| formula | space group | case | functional | remark | formation energy [eV] |
|---|---|---|---|---|---|
| In5AsSb4 | Cm | neutral In vacancy (site 2 of 5), 30-atom cell, from the pure elements | LDA | doubtful: it includes the strain energy of another functional's geometry | 2.7 |